Computed values

formula & symmetry & theory & remark & result \\
\hline
C1 Si1 Ta3 & No. 63 & r2SCAN & - & volume-normalised absorption cross-section of a small spherical particle in water over 400–700 nm 13 μm²/μm³; volume-normalised absorption cross-section of a small spherical particle in water over 700–1350 nm 4.3 μm²/μm³ \\
Fe2 Sn1 Ta1 & No. 225 & r2SCAN & - & unscreened intraband plasma energy 3.62 eV; lowest plasmon energy 19.18 eV; total solar absorptance of an opaque surface 48 %; visible transmittance T$_{vis}$ at a film thickness of 10 nm 25 %; average imaginary part of the interband relative permittivity (800–2500 nm) 23 \\
Cl2 P1 S4 Tl5 & No. 38 & HSE06 & - & calculated energy gap 1.98 eV \\
Ag2 Rh1 Y1 & No. 139 & r2SCAN & - & spectral position of the reflectivity minimum 520 nm; reflectance at the dip 44 % \\
Al1 Hf4 In1 N2 & No. 187 & r2SCAN & - & shortest Hf–N bond length 2.24 angstrom; shortest Hf–Al bond length 2.93 angstrom; shortest Hf–In bond length 3.08 angstrom \\
Sc1 Zn9 Zr2 & No. 166 & r2SCAN & - & average Bader volume of Sc 13.1 Å3; average Bader volume of Zr 16.6 Å3; average Bader volume of Zn 16.3 Å3 \\
Ge3 Ru2 Y1 & No. 63 & r2SCAN & - & Y 4d PDOS at E$_{F}$ (states/eV/Y atom) 0.35; Ru 4d PDOS at E$_{F}$ (states/eV/Ru atom) 0.38; Ge 4s PDOS at E$_{F}$ (states/eV/Ge atom) 0.037; Ge 4p PDOS at E$_{F}$ (states/eV/Ge atom) 0.24 \\
Ge1 In2 Pd5 & No. 55 & r2SCAN & - & 4s-projected electron count per Ge site in the occupied bands 1.4; centre of gravity of the occupied Ge 4s states with respect to the Fermi energy -9.51 eV; 4p-projected electron count per Ge site in the occupied bands 2.7; centre of gravity of the occupied Ge 4p states with respect to the Fermi energy -4.28 eV \\
cubic Tm$_{2}$O$_{3}$ & - & r2SCAN & - & electron DOS effective mass 0.47 mₑ; N$_{c}$ at 300 K 8.1e+18 per cm³; energy of the next conduction band above the lowest one 0.78 eV; valence-band hole effective mass 4.2 mₑ; density-of-states mass m$_{d}$* for holes 13 mₑ; hole effective density of states (Nv) at 300 K 1.1e+21 per cm³ \\
La12Ga9Ge11 & Amm2 & r2SCAN & - & La 5d PDOS at E$_{F}$ (states/eV/La atom) 0.53; La 4f PDOS at E$_{F}$ (states/eV/La atom) 0.072; Ga 4s PDOS at E$_{F}$ (states/eV/Ga atom) 0.017; Ga 4p PDOS at E$_{F}$ (states/eV/Ga atom) 0.24; Ge 4s PDOS at E$_{F}$ (states/eV/Ge atom) 0.007; Ge 4p PDOS at E$_{F}$ (states/eV/Ge atom) 0.17 \\
Ba3 Br8 Sr1 & No. 139 & r²SCAN+rVV10 shifted to the HSE06 gap & - & RI (long-wavelength limit) 1.79; optical dielectric constant 3.20; refractive index n (λ = 589 nm) 1.82; double refraction at long wavelengths 0.001; optical birefringence at 589 nm 0.001; Abbe number V$_{d}$ 36 \\
K2SmYO4 & P2/m & HSE06 & 4f levels left out & calculated E$_{g}$ (direct) 5.40 eV \\
CeErSe3 & Cmcm & r²SCAN+rVV10 & - & shortest Er–Se bond length 2.74 angstrom; shortest Ce–Se bond length 2.93 angstrom \\
Nb2 Ni1 V3 & No. 166 & r2SCAN & - & volume-normalised absorption cross-section of a small spherical particle in water over 400–700 nm 11 μm²/μm³; volume-normalised absorption cross-section of a small spherical particle in water over 700–1350 nm 3.7 μm²/μm³ \\
Ga2 Hf1 Pd3 & No. 164 & r2SCAN & - & formation energy per atom -0.67 eV/atom \\
Cu1 O8 P2 Zn2 & No. 2 & r2SCAN & - & hole effective mass at 5 degrees from the crystallographic a direction 2.5 mₑ; hole effective mass at 6° from the normal to the ab plane 5.6 mₑ; effective mass of holes at 16° to the ac-plane normal 14 mₑ \\